{"formula": "Al2Lu", "sg": "Fd-3m", "case": "interstitial O next to a vacancy of Al", "xc": "RPBE", "remark": "not checked against measurements", "formation energy relative to the most stable O site in the extreme Al-rich limit, where a native defect has zero formation energy [eV]": 1.59, "formation energy relative to the most stable O site in the extreme Lu-rich limit, where a native defect has zero formation energy [eV]": 0.60, "formation energy above that of the most favorable O site, for chemical potentials at the middle of their allowed range [eV]": 1.09}
{"formula": "YSi", "sg": "Cmcm", "case": "interstitial O next to a vacancy of Y, in a hole beside the vacant site", "xc": "r2SCAN", "remark": "not checked against measurements; probably only metastable against splitting into two defects", "formation energy relative to the most stable O site in the extreme Y-rich limit, where a native defect has zero formation energy [eV]": 5.41, "formation energy relative to the most stable O site in the extreme Si-rich limit, where a native defect has zero formation energy [eV]": 1.02, "formation energy above that of the most favorable O site, for chemical potentials at the middle of their allowed range [eV]": 2.77}
{"formula": "niobium trialuminide", "sg": "I4/mmm, No. 139", "case": "nearest-neighbor O_i–V_Al pair, vacancy on the 4d Al site, D022 structure", "xc": "r2SCAN", "remark": "not checked against measurements", "formation energy relative to the most stable O site in the extreme Al-rich limit, where a native defect has zero formation energy [eV]": 3.96, "formation energy relative to the most stable O site in the extreme Nb-rich limit, where a native defect has zero formation energy [eV]": 0.91, "formation energy above that of the most favorable O site, for chemical potentials at the middle of their allowed range [eV]": 1.77}
{"formula": "PtAl2", "sg": "Fm-3m", "case": "interstitial O next to a vacancy of Al", "xc": "r2SCAN", "remark": "not checked against measurements; a lower pair with a displaced host atom isn't counted; a host atom left its site as it relaxed; only metastable, as the same atoms are lower as a pair", "formation energy relative to the most stable O site in the extreme Pt-rich limit, where a native defect has zero formation energy [eV]": 2.33, "formation energy relative to the most stable O site in the extreme Al-rich limit, where a native defect has zero formation energy [eV]": 4.06, "formation energy above that of the most favorable O site, for chemical potentials at the middle of their allowed range [eV]": 2.95}